Calculations on lithium-doped Hf0.5Zr0.5O2 in the polar Pca2_1 phase, Li on 6.25% of cation sites with compensating V_O on 4.69% of O sites (fully relaxed Hf15Zr15Li2O61 supercell, one special quasi-random structure) with r2SCAN+rVV10 (remark: the polar phase is strongly distorted) yield a mean Born effective charge of Li of 1.16 e, a mean Born effective charge of Hf of 5.15 e, a mean Born effective charge of Zr of 5.27 e and a mean Born effective charge of O of -2.60 e.

Calculations on a C atom (in a molecule with no bond to the surface; bonded to 3 H and N; one of 8 alike) of intact adsorbed Zr(NMe2)4 on (101) surface of α-cristobalite SiO2 with a single-silanol density of 4.9 nm⁻² (surface coverage 0.61 nm⁻²) with PBEsol ΔSCF on r2SCAN+rVV10 geometries (remark: not checked against measurements; at best metastable, as a reacted form is lower) yield a core-level C 1s binding-energy shift (relative to C bonded to 3 H and N in gaseous Zr(NMe2)4, a mean over 8 such atoms) of 0.35 eV.

With harmonic transition-state theory on r2SCAN+rVV10//rev-vdW-DF2, we obtain for the reaction Ni(acac)* → Ni(CH3C(O)CHC(CH2)O)* + H* on Al-terminated NiAl(100) (acac: acetylacetonate) (remark: the same calculation in rev-vdW-DF2 missed its lab check on barriers) a log10 of the forward rate constant in s⁻¹ (200 °C) of 4.5, a log10 of the forward rate constant in s⁻¹ (300 °C) of 5.9, a log10 of the forward rate constant in s⁻¹ (400 °C) of 6.8 and a log10 of the backward rate constant in s⁻¹ (300 °C, per site at unit coverages) of -2.8.

With PBEsol on r2SCAN geometries, we obtain for B-for-W substitution in amorphous W2C (mean value over the sites sampled) (remark: not checked against measurements; a learned potential made the glass; sites were chosen for an easy hop of the host's atom) a barrier to hop into a neighbouring W vacancy of 1.00 eV.

Calculations on [Zr(H3SiO4)2(H2O)6]2+ (solvent: water) (dodecahedral, singlet, ligand bound by 2 O, protonated at O ×6; ligand, in any protonation state: silicate) with ωB97M-V/SMD//B3LYP-D4 with 12 explicit outer waters yield a total intrinsic atomic orbital charge on the outer waters of 0.92 e.

With PBEsol, we obtain for a single Pd adatom on bare Si(100), with buckled dimers (p(2×2)) (unreacted with the surface) (remark: the same calculation in r2SCAN+rVV10 missed its lab check; an atom lies within the surface; the intact adatom is only metastable) a binding energy against the free atom (positive if bound) of 4.61 eV.

With HSE06 ΔSCF on r2SCAN geometries, we obtain for a Zn atom (neighbours O at 1.93, 1.95, 2.11 and 2.16 Å; nearest metal Ga at 2.98 Å; 3.5 Å from the defect) at an O vacancy (charge +2; the missing O was bonded to 1 In and 2 Ga; nearest metals Ga at 2.0 Å, In at 2.1 Å, In at 2.8 Å, Ga at 3.0 Å and Ga at 3.1 Å) in a-InGaZnO4 obtained at a quenching rate of 270 K ps⁻¹ (remark: not checked against measurements; a learned potential made the glass; without the cell's charged background, about 0.2 eV higher per unit of positive charge) a core-level Zn 2p binding-energy shift (relative to its element's mean in the defect-free film) of 1.01 eV.

With DD-RSH-CAM, we obtain for boron in an interstitial position (B_i) in GaAlSb2 in P-4m2 (alloy with ordered site occupancies) (remark: a lower state may be missing; the guest may have taken a host atom's site; a further charge may be stable; this method missed its lab check) a highest stable charge of 1 e.

With transition-state theory on r2SCAN+rVV10, we obtain for the etch step (*Ge)(*GeH)2GeCl + H2O(g) → (*Ge)(*GeH)GeCl(OH) + *GeH2 (H2O breaking the Ge-Ge chain bond) on (110) surface of germanium with every outermost atom terminated by a single hydrogen atom (simulation cell of 1.36 nm²) (remark: this method missed its lab check on barriers) a log10 of the rate of crossing the barrier in s⁻¹ (from the gas at 1 Torr, per free site, 25 °C) of -33.7, a log10 of the rate of crossing the barrier in s⁻¹ (from the gas at 1 Torr, per free site, 250 °C) of -18.2, a log10 of the rate of crossing the barrier in s⁻¹ (from the gas at 1 Torr, per free site, 600 °C) of -9.8, a log10 of the rate constant of crossing the barrier in s⁻¹ (from the adsorbed state, 25 °C) of -28.6 and a log10 of the rate constant of crossing the barrier in s⁻¹ (from the adsorbed state, 250 °C) of -11.9.

With r2SCAN+rVV10, we obtain for PtSSe on HfS2 with the Se plane at the interface (Se-Pt-S upward), AbC AbC stacking (bottom-up stacking notation, uppercase anions, strained into a commensurate 1×1 cell) (remark: not checked against measurements) an interlayer spacing between the facing atomic planes of 3.072 Å, an electrostatic potential step (vacuum above minus below) of -743.8 mV, an interlayer shear mode of rigid layers of 15.9 cm-1, an interlayer breathing mode of rigid layers of 27.8 cm-1 and an electron transfer from the lower layer to the upper of 0.46 ×10¹² cm⁻².

Calculations on three-step thermal ALD of W on the W(110) surface with sequential WOF4, HI and H2 exposures (doses: 10 Pa for 2 s then 100 Pa for 10 s then 100 Pa for 10 s, with 5 s purges) with a mean-field microkinetic model on r2SCAN+rVV10//rev-vdW-DF2 (worse than guessing on published processes) (remark: this model missed its lab check; saturation is unsure, as dense layers rebuild the surface; no growth of W; that may be false, as this functional puts deposition too far uphill; the outcome rests on a by-product's vapour pressure, which is very unsure) yield a net W growth per cycle (200 °C) of 0.00 atoms/nm².

With rev-vdW-DF2, we obtain for the reaction Ir(MeCp)(cod)* + O* → Ir(cyclo[CCH2CH2CHCHCH2CH2CH])(MeCp)* + OH* on Ir(111) precovered with 5.0 O per nm² (1.61 nm² cell, cod: 1,5-cyclooctadiene) (remark: this method missed its lab check on clean surfaces' barriers) an activation barrier from the separately adsorbed reactants of 1.09 eV.

Calculations on the gas-phase abstraction SiCl(CH3)3 + Cl → SiCl(CH2)(CH3)2 + HCl with CCSD(T)//ωB97X-D3(BJ) (remark: the same calculation in ωB97M-V missed its lab check on activation energies) yield an activation enthalpy at 298 K (from separated reactants, doublet path) of -2.8 kJ/mol.

With optB88-vdW//rev-vdW-DF2, we obtain for the reaction MoCp(CO)2(NO)* → MoCp(CO)2* + NO* on Mo(321) precovered with 1.8 (Cp) per nm² (in-plane cell area 1.67 nm²) (remark: the same calculation in rev-vdW-DF2 missed its lab check on clean surfaces' barriers; the saddle has no imaginary mode on a rigid slab) an energy of the transition state relative to the gas-phase reactant of -4.45 eV.

Calculations on a chromium-for-niobium substitution (CrNb) in NbSi2 in P6_222 (chemical potentials bounded by the elemental phases or spontaneous vacancy formation, competing compounds not considered) with RPBE on r2SCAN geometries (remark: not checked against measurements) yield a solution energy (Nb-rich, Cr from bulk Cr) of 1.27 eV and a solution energy (Si-rich, Cr from bulk Cr) of -0.31 eV.

With binary-encounter-Bethe (BEB) theory on G0W0 levels//ωB97X-D3(BJ), we obtain for gaseous FeOBr (name: bromooxoiron) (remark: not checked against measurements) a total electron-impact ionization cross section at 12 eV of 0.274 Å², a total electron-impact ionization cross section at 15 eV of 1.52 Å², a total electron-impact ionization cross section at 20 eV of 3.46 Å², a total electron-impact ionization cross section at 30 eV of 6.04 Å², a total electron-impact ionization cross section at 50 eV of 8.25 Å² and a total electron-impact ionization cross section at 70 eV of 8.83 Å².